Q: What does harmonic transition-state theory on RPBE//rev-vdW-DF2 give for CH3N(C)CH2CN(CH2)CH3* + O* -> CH3N(C)CH2CN(CH)CH3* + OH* on Ni (111)?
A: The common logarithm of the rate constant of the forward reaction in s⁻¹ per site, at 200 °C and unit coverages is 0.9, the common logarithm of the rate constant of the forward reaction in s⁻¹ per site, at 300 °C and unit coverages is 3.1, the common logarithm of the rate constant of the forward reaction in s⁻¹ per site, at 400 °C and unit coverages is 4.7 and the log10 of the site-normalized backward rate constant in s⁻¹ at unit coverages, 300 °C is 3.6.

Q: What does optB88-vdW//rev-vdW-DF2 give for CoH(PF3) adsorbed on the Co(0001) surface (remark: the same calculation in rev-vdW-DF2 missed its lab check; a ligand is bound by another atom than usual; some starts fell apart, so it may be short-lived)?
A: The formation energy ΔE_f with respect to solid cobalt and gaseous HF, PH3 and H2 is -2.30 eV.

Task: estimate the rev-vdW-DF2//r2SCAN+rVV10 result for Br2 adsorbed on amorphous HfO2 with 6.7 OH per nm² (coverage 0.84 per nm², intact) (remark: not checked against measurements; one small patch, and a learned potential made the glass).
Answer: energy of adsorption, negative when adsorption is favorable -0.74 eV

Task: estimate the binary-encounter-Bethe (BEB) theory on Hartree-Fock orbitals with an ωB97M-V threshold result for gaseous Mo(O)H2 (name: dihydridooxomolybdenum) (remark: not checked against measurements; Hartree-Fock's electronic state may differ from DFT's).
Answer: total ionisation cross section σ_ion for 70 eV electrons 6.57 Å², total ionisation cross section σ_ion for 100 eV electrons 6.48 Å², total ionisation cross section σ_ion for 200 eV electrons 5.30 Å², total ionisation cross section σ_ion for 500 eV electrons 3.21 Å² and total ionisation cross section σ_ion for 1000 eV electrons 1.97 Å²

Task: estimate the HSE06 on r2SCAN geometries result for an In atom (bonded to 6 O; 3.06 Å from the defect) at an O vacancy holding one H (charge +1; as H on metal; the missing O was bonded to 1 In, 1 Ga and 1 Zn; nearest metals Ga at 2.0 Å, In at 2.1 Å, Zn at 2.7 Å, In at 3.1 Å and Ga at 3.4 Å) in melt-quenched amorphous InGaZnO4 (quench rate 270 K/ps) (remark: such values missed their lab check, which had only other elements; a learned potential made the glass).
Answer: C_Q (e²qQ/h) of ¹¹⁵In 177 MHz

Q: What does r2SCAN give for polar orthorhombic (Pca21) HfO2 with Er on 6.25% of the cation sites and compensating vacancies on 1.56% of the O sites ((001) film at +2% biaxial strain, one quasi-random Hf30Er2O63 cell, single domain, axis 1 the long one and 3 along the polarization as counted from fluorite) (remark: not checked against measurements)?
A: The elastic modulus C11 is 208 GPa, the elastic modulus C22 is 361 GPa, the elastic modulus C33 is 355 GPa, the elastic modulus C23 is 105 GPa, the elastic modulus C13 is 55 GPa and the elastic modulus C12 is 61 GPa.

Task: estimate the PBEsol (partly with r2SCAN force constants) + T-matrix and Boltzmann transport result for the Nb_Al defect in alpha-Al2O3 (charge -1, 3 unpaired electrons, no free-carrier scattering, 1e20 defects/cm³) (remark: the same calculation in r2SCAN missed its lab check on dopants that give free carriers; the defect's scattering is probably a little low; leaves out scattering by the defect's spin or reorientation).
Answer: in-plane (⊥ c) lattice thermal conductivity at 300 K 26.1 W/(m K) and lattice thermal conductivity along the c axis at 300 K 25.9 W/(m K)

Task: estimate the PBEsol + Boltzmann transport with a constant mean free path result for orthorhombic RuTiGe in #46 (r2SCAN structure, axes c < a < b) (remark: not checked against measurements).
Answer: transverse ordinary magnetoresistance Δρ/ρ_0 (three-axis mean, B × mean free path = 100 T·nm) 1.7 %, transverse ordinary magnetoresistance Δρ/ρ_0 (three-axis mean, B × mean free path = 1000 T·nm) 42 %, three-axis-averaged longitudinal orbital magnetoresistance at Bλ = 100 T·nm 0.58 % and three-axis-averaged longitudinal orbital magnetoresistance at Bλ = 1000 T·nm 11 %